DFT results

- HCOO on Ru(0001) with 1.3 DMBD nm⁻² preadsorbed, 1.59 nm² cell, dmbd: 2,3-dimethylbutadiene: optB88-vdW//rev-vdW-DF2 (remark: the same calculation in rev-vdW-DF2 missed its lab check on clean surfaces) ΔE_form with H2O, CH4 and H2 gases as the energy reference 0.43 eV
- SiH2I2(ads) → SiH2I(ads) + I(ads) on MoSi2(112) (tetragonal, Si termination, Cl precoverage 8.1 nm⁻²), cell cross-section 1.24 nm^2: rev-vdW-DF2 (remark: not checked against measurements; the surface itself rearranges; the layer rearranges into a higher form than its reference, and a lower one may exist; the layer rearranges into a lower form than its reference; the layer has a lower arrangement that the search missed; may include a further rebuilding of the surface) ΔE of reaction with adsorbates at infinite separation 1.10 eV
- O vacancy near the interface of amorphous Al2O3 on single-layer WSe2, interface 1, 4.8 Å into a-Al2O3, site CN = 3 (Al), εF at VBM of ML-WSe2, μ set by the O2 molecule: HSE06+D3(BJ) (remark: one site in one model; not checked against measurements) formation energy of the +1 charge state 6.32 eV, formation energy of the 0 charge state 6.81 eV
- As-doped ZnSe (F-43m, 3.4×10²⁰ cm⁻³, 1.56% of Se sites substituted), neutral dopants on a regular lattice, r2SCAN cell of the dopant-free crystal, SOC off: LAK on r2SCAN geometries (remark: not checked against measurements; its carriers are neither clearly free nor bound; the valence band edge is ill-defined) calculated average energy above Ev of the dopant-induced gap band in the minority-spin channel 0.10 eV, calculated lower edge of the spin-down (minority) in-gap impurity band relative to EV -0.01 eV, calculated upper limit of the minority-spin band of impurity gap states above the valence-band maximum (VBM) 0.19 eV, electron filling of the in-gap impurity band (minority spin) 62 %, As-projected weight of the in-gap impurity band (minority spin) 19 %, in-gap IB weight on the NN atoms of As (minority spin, ↓) 16 %
- wurtzite GaN, gallium-site iron adjacent to gallium-site tin, charge 0, spin 2, about Cs symmetry, nucleus: N with 2 Ga at 1.92 Å, 1 Sn at 2.00 Å and 1 Fe at 2.10 Å, 2.1 Å from the atom with the most spin: PBEsol on HSE06 geometries isotropic part of the nitrogen-14 hyperfine tensor 4.69 MHz, nitrogen-14 anisotropic hyperfine parameter (A∥ − a)/2 0.70 MHz, ¹⁴N quadrupole coupling constant e²qQ/h -1.44 MHz, Voronoi spin population of the atom 0.078 electrons
- monoclinic ZrO2 (P2_1/c), zirconium-site silicon, isotropic average, 1×10²⁰ cm⁻³ neutral defects, Si displaced from the lattice site after relaxation: HSE06 (partly with r2SCAN force constants) + T-matrix and Boltzmann transport (remark: the same calculation in r2SCAN missed its lab check; the host's anharmonic force constants fit less well than usual) lattice thermal conductivity (T = 300 K, boundary mean free path Λb = 20 nm) 4.30 W/mK, lattice thermal conductivity (T = 300 K, boundary mean free path Λb = 100 nm) 5.98 W/mK, lattice thermal conductivity (T = 300 K, boundary mean free path Λb = 1000 nm) 7.76 W/mK
- an N vacancy with added 2 F near the interface of Si2N2O on Si(001), 0.2 Å into the Si from interface 1: HISS (remark: one site in one model; the defect moves or rebonds away from this site; not checked against measurements) total energy gain from adding 2 free F atoms, charge state +1 throughout 10.99 eV, dissociation energy into 2 free F atoms, Fermi level at the VBM of Si 11.46 eV, binding energy of 2 F atoms with respect to free atoms, positive for bound, Fermi level at the middle of the Si band gap 10.99 eV
- wurtzite AlN, aluminum-site silicon adjacent to a nitrogen-site vacancy, net magnetization 1 μB (q = -1), 0 μB (q = -2), metastable geometry for q = -1: r2SCAN meta-GGA (remark: one charge is never the lowest (negative U); such barriers missed their lab check, and real ones can be far lower) classical barrier to electron trapping by the defect in charge state -1, from configuration-coordinate curves 0.00 eV, Marcus electron-capture barrier, q = -1 0.00 eV, Marcus activation energy for hole capture by the defect in charge state -2 2.31 eV